Crystal & Symmetry & Case & Method & Work function φ [eV] \\
\hline
Ca$_{2}$HfIr$_{3}$(10$\bar{1}$0) surface & P6$_{3}$/mmc & 14.7-Å-thick slab & rMS-RPBEl & 3.04 \\
YAu8Al2 & C2/m & (110) surface, 12.1 Å film & PBEsol & 4.93 \\
RuAl$_{2}$(001) surface & I4/mmm & 8.4-Å-thick slab & revTPSS & 3.02 \\
WRuCu$_{2}$Al$_{6}$(010) surface & Amm2 & 8.5-Å-thick slab & PBEsol & 4.52 \\
NbCo$_{2}$Ni(0001) surface & R$\bar{3}$m & 12.3-Å-thick slab & r2SCAN & 4.95 \\
TiRu$_{3}$P$_{2}$(010) surface & Pmc2$_{1}$ & 13.6-Å-thick slab & LDA & 3.90 \\
Hf2WTiC4 & R3m & (11-20) surface, 7.9 Å film & r2SCAN & 3.74 \\
TiHfCN(110) surface & P4/mmm & 8.8-Å-thick slab & r2SCAN & 3.03 \\
BaCoO$_{3}$(100) surface & Cmcm & 8.5-Å-thick slab & r2SCAN & 4.78 \\
Mg$_{3}$YCu$_{3}$(0001) surface & P6$_{3}$/m & 8.7-Å-thick slab & HSE06 & 3.63 \\
CsCl-type CaPd(110) surface & Pm$\bar{3}$m & 7.4-Å-thick slab & HISS & 3.23 \\
Y$_{3}$Ni$_{2}$CuAl$_{3}$(10$\bar{1}$0) surface & P$\bar{6}$2m & 18.1-Å-thick slab & r2SCAN & 2.98 \\